Computed values

Crystal  Symmetry  Case  Theory  Remark  Result
O vacancy near the interface of the (001) face of monoclinic ZrO2 on amorphous SiO2  -  0.6 Å deep in the a-SiO2 layer measured from interface 1, bonded to 1 Si and 1 Zr  HSE06  one site in one model; this method missed its lab check  Fermi-contact term A_iso for Zr-91, atom of highest spin density, q = +1 75.9 MHz
atomic P adsorbed on Si-terminated C54-TiSi2(111)  -  -  RPBE//rev-vdW-DF2  the same calculation in rev-vdW-DF2 missed its lab check  formation energy relative to PH3(g) and H2(g) -0.46 eV
α-cristobalite SiO2(101) with 4.9 single silanols per nm²  -  C atom (in a molecule with no bond to the surface; bonded to O and 2 C; one of 2 alike) of intact adsorbed acetylacetone (enol), coverage 0.61 per nm²  r²SCAN ΔSCF on r²SCAN+rVV10 geometries  not checked against measurements  C 1s BE relative to C coordinated to O and 2 C in acetylacetone vapor (1.25, 1.43 and 1.50 Å from the adjacent heavy atoms) 0.32 eV; initial-state part of the C 1s shift (relative to C bonded to O and 2 C in gaseous Hacac, 1.25, 1.43 and 1.50 Å from its heavy neighbours) 1.11 eV; final-state (screening) part of the C 1s shift (relative to C bonded to O and 2 C in gaseous Hacac, 1.25, 1.43 and 1.50 Å from its heavy neighbours) -0.79 eV
amorphous Si2N2O (1.7 NH2/nm², 3.4 OH/nm², 3.4 NH/nm²)  -  reaction O-H* + Si2H6 → O-SiH3* + SiH4, at a gas pressure of 10 Pa, in a 1.18 nm² simulation cell  transition-state theory on optB88-vdW//r²SCAN+rVV10  r2SCAN+rVV10 missed its lab check on sticking probabilities; its edge-sharing tetrahedra may be unusually reactive; one patch of a glass that a learned potential made; the slab has a lower form; with estimated vibrations  common logarithm of the forward reaction rate coefficient (per second, from the adsorbed state) at 250 °C -3.9
gas-phase dissociative ionization e⁻ + ZrCl3(OPh) → ZrCl3 + OPh⁺ + 2 e⁻  -  -  PBE0-D3(BJ)//ωB97X-D3(BJ)  not checked against measurements  thermodynamic threshold (T = 0 K) 12.83 eV
MgO  Fm-3m  Co on Mg's site, neutral, 3 unpaired electrons, 1e20 defects/cm³  HSE06 (partly with r²SCAN force constants) + T-matrix and Boltzmann transport  the same calculation in r2SCAN missed its lab check; leaves out scattering by the defect's spin or reorientation  200 K lattice thermal conductivity 69.3 W/(m K); 400 K lattice thermal conductivity 34.4 W/(m K); 600 K lattice thermal conductivity 22.2 W/(m K)
[1-10]-axis Σ11 (332) symmetric tilt CSL boundary with copper solute atoms in body-centred cubic molybdenum  -  substitutional solute on the Mo site, 1.07 atoms nm⁻²  LAK + Landauer transport  the same calculation in r2SCAN missed its lab check on pure metals' clean boundaries; may not be converged  solute contribution to the specific grain boundary resistance -0.090 fΩ m²; RA product 0.867 fΩ m²; mean electron reflectance 50.1 %; area-normalised Landauer conductance, G/A 0.5776 ×10¹⁵ S/m²
gas-phase reaction Zr(OH) → Zr + OH  -  -  a collision-limit estimate on ωB97M-V//PBE0-D3(BJ)  not checked against measurements; spin-orbit coupling is treated only roughly; a ground state's spin is unsure  log10 k_∞ (s⁻¹), upper bound, 200 °C -39.7; log10 k_∞ (s⁻¹), upper bound, 300 °C -30.1; log10 k_∞ (s⁻¹), upper bound, 400 °C -23.3
isolated neutral Cl–Hg diatomic system  -  zero of energy at infinitely separated atoms, lowest electronic state obtained  scalar-relativistic ωB97M-V  not checked against measurements  interaction energy at a separation of 0.3 Å 7932.8 eV; interaction energy at a separation of 0.35 Å 5347.1 eV; interaction energy at a separation of 0.4 Å 3715.5 eV; interaction energy at a separation of 0.45 Å 2637.9 eV; interaction energy at a separation of 0.5 Å 1917.3 eV; interaction energy at a separation of 0.6 Å 1082.6 eV
reaction Co(CO)3(NO)(g) + 2 SiH3CH3(g) → CoSi2(s) + 3 CO(g) + 2 H2(g) + NO(g) + 2 CH4(g)  -  -  rev-vdW-DF2  this method missed its lab check, putting depositions too far uphill  reaction energy from total electronic energies 1.58 eV; reaction free energy ΔG(T = 200 °C, p_i = 1 bar for each gas) -1.44 eV; reaction free energy ΔG(T = 300 °C, p_i = 1 bar for each gas) -2.03 eV; reaction free energy ΔG(T = 400 °C, p_i = 1 bar for each gas) -2.62 eV
reaction Ru(CH2CHCHCH2)* + O* → Ru(CH2CHCHCH)* + OH* on the Ru(0001) surface  -  -  harmonic transition-state theory on r²SCAN+rVV10//rev-vdW-DF2  the same calculation in rev-vdW-DF2 missed its lab check on barriers  log₁₀(k_1/s⁻¹), forward step, per site with θ = 1 for each adsorbed reactant, T = 200 °C -2.9; log₁₀(k_1/s⁻¹), forward step, per site with θ = 1 for each adsorbed reactant, T = 300 °C 0.0; log₁₀(k_1/s⁻¹), forward step, per site with θ = 1 for each adsorbed reactant, T = 400 °C 2.0; lg(k_rev/s⁻¹) at 300 °C, site-normalised, unit coverages 3.8
Si(100)-(2×1):H with one H per dimer atom  -  reaction Si-H* + MoCl5 → Si-MoCl4* + HCl at a full inhibitor layer of butylphosphonic acid (bound by BuPO3H2 + H* → PC4H10O3* + H2; 5.1 per nm²), at a gas pressure of 10 Pa, in a 1.18 nm² simulation cell  transition-state theory on HSE06-D3(BJ)//r²SCAN+rVV10  not checked against measurements; a surface atom is drawn up, over an unknown barrier; from a constrained structure, not a true saddle; its electronic state is in doubt; other bonds change too; with estimated vibrations  common logarithm of the forward reaction rate coefficient (per second, from the adsorbed state) at 400 °C -16.4